Calculated properties

* FeAs4 [C2221], Se on As's site, site 8c at 0.18 0.19 0.62: r²SCAN with HSE06 band edges unpaired-spin count for q = +1 0.00, unpaired-spin count for q = 0 1
* hexagonal calcium zinc oxysulfide [P63mc, No. 186], point defect S_O: r²SCAN with HSE06 band edges unpaired-spin count for q = +1 1, unpaired-spin count for q = 0 0.00
* orthorhombic ordered W0.5Mo0.5O3 [Amm2, No. 38], point defect W_i: r²SCAN with HSE06 band edges (remark: further charges may be stable) unpaired-spin count for q = +6 0.00, unpaired-spin count for q = +5 1
* monoclinic Bi2BaB4O10 [P21/c, No. 14], point defect V_Ba: r²SCAN with HSE06 band edges (remark: further charges may be stable) unpaired-spin count for q = +4 0.00, unpaired-spin count for q = +2 2, unpaired-spin count for q = -1 1, unpaired-spin count for q = -2 0.00
* m-zirconium oxide, point defect O_i: r²SCAN with HSE06 band edges unpaired-spin count for q = +2 0.00, unpaired-spin count for q = +1 1, unpaired-spin count for q = 0 0.00, unpaired-spin count for q = -2 0.00
* YAgSe2 [P212121], interstitial Y: r²SCAN with HSE06 band edges (remark: further charges may be stable; From another starting structure this defect rearranged the whole cell, so a lower form exists, its energies are upper limits, and its levels may be wrong) unpaired-spin count for q = +3 0.00, unpaired-spin count for q = +2 1, unpaired-spin count for q = +1 0.00, unpaired-spin count for q = 0 1
* tetragonal silicon dioxide [I-42d, No. 122], point defect N_O: r²SCAN with HSE06 band edges unpaired-spin count for q = +1 2, unpaired-spin count for q = 0 1, unpaired-spin count for q = -1 0.00
* orthorhombic Ga5As3S3 [Pmm2, No. 25], point defect V_Ga, position 1a, x/a = 0, y/b = 0, z/c = 0: r²SCAN with HSE06 band edges unpaired-spin count for q = +1 0.00, unpaired-spin count for q = -1 0.00, unpaired-spin count for q = -2 1, unpaired-spin count for q = -3 0.00